{"formula": "Ru4Co", "sg": "R-3m", "xc": "GGA-PBEsol", "wavenumber of the lowest-lying optical phonon at the Brillouin zone centre (negative if imaginary) [1/cm]": 96.13}